Computed values

TiTe2Se (P21/m) was studied in r2SCAN, where its electronic DOS in a window of about ±0.4 eV centered on the Fermi energy equals 0.262 states/eV per atom.

Within SCAN, Ru<sub>2</sub>CuAl<sub>3</sub> (P2/m) is found to have an electronic DOS in a window of about ±0.4 eV centered on the Fermi energy of 0.284 states/eV per atom.

Cu10InSn (C2/m) (-1.6% biaxial strain in the (010) plane) was studied in HSE06, where its electronic DOS in a window of about ±0.4 eV centered on the Fermi energy equals 0.215 states/eV per atom, its strain-induced change in total energy equals 2.801 meV/atom and its average in-plane stress (σ<sub>xx</sub> + σ<sub>yy</sub>)/2 (tensile > 0) equals -1.986 GPa.

Nb<sub>11</sub>Os (Immm) (pressure: 3 GPa) was studied in HISS, where its electronic DOS in a window of about ±0.4 eV centered on the Fermi energy equals 0.847 states/eV per atom.

Ta<sub>2</sub>Nb<sub>2</sub>S<sub>7</sub>Se (P3m1) was studied in OFR2, where its electronic DOS in a window of about ±0.4 eV centered on the Fermi energy equals 0.513 states/eV per atom.

Within LDA, Rh<sub>3</sub>P<sub>2</sub> (P-4m2) is found to have an electronic DOS in a window of about ±0.4 eV centered on the Fermi energy of 0.581 states/eV per atom.

Ag<sub>2</sub>Cu<sub>3</sub> (C2/m) was studied in r2SCAN, where its electronic DOS in a window of about ±0.4 eV centered on the Fermi energy equals 0.277 states/eV per atom and its ω<sub>max</sub>(Γ) of the simulation cell equals 240.8 cm-1.

Within BEEF-vdW, Co<sub>4</sub>Ni<sub>2</sub>AlIn<sub>5</sub> (I4/mmm) is found to have an electronic DOS in a window of about ±0.4 eV centered on the Fermi energy of 0.723 states/eV per atom.

Within optB88-vdW, PtPdAgGa (Cmm2) is found to have an electronic DOS in a window of about ±0.4 eV centered on the Fermi energy of 0.277 states/eV per atom.

Within HSE06, TaV<sub>7</sub>W<sub>2</sub>Cr<sub>2</sub> (I4mm) is found to have an electronic DOS in a window of about ±0.4 eV centered on the Fermi energy of 0.945 states/eV per atom and an excess enthalpy over a mechanical mixture of P4/mmm Ta<sub>4</sub>WCr and P4/mmm V<sub>4</sub>WCr of 15.52 meV/atom.

BaNi2Pb2O7 (I4/mmm) (on the lattice of BaNi2Sn2O7) was studied in r2SCAN, where its electronic DOS in a window of about ±0.4 eV centered on the Fermi energy equals 0.060 states/eV per atom, its spin polarization around the Fermi energy equals 66.83 % and its maximum spin magnetic moment on a single atom equals 1.679 μB.

Within r2SCAN+rVV10, Nb6Pt3CuNi2 (C2/m) is found to have an electronic DOS in a window of about ±0.4 eV centered on the Fermi energy of 0.647 states/eV per atom and an excess enthalpy over a mechanical mixture of P4/mmm Nb<sub>2</sub>PtNi and P4/mmm Nb<sub>2</sub>PtCu of -1.746 meV/atom.

SnGe<sub>2</sub>C (R3m) was studied in LDA, where its electronic DOS in a window of about ±0.4 eV centered on the Fermi energy equals 0.061 states/eV per atom.

Within optB88-vdW, ZrW<sub>2</sub>N<sub>3</sub> (R32) (keeping the TiW<sub>2</sub>N<sub>3</sub> lattice) is found to have an electronic DOS in a window of about ±0.4 eV centered on the Fermi energy of 0.322 states/eV per atom.

Within r2SCAN+rVV10, NbCr<sub>2</sub> (I4<sub>1</sub>/amd) is found to have an electronic DOS in a window of about ±0.4 eV centered on the Fermi energy of 1.039 states/eV per atom.

Within r2SCAN, LaTi<sub>2</sub>Rh<sub>2</sub> (Fmmm) is found to have an electronic DOS in a window of about ±0.4 eV centered on the Fermi energy of 0.882 states/eV per atom.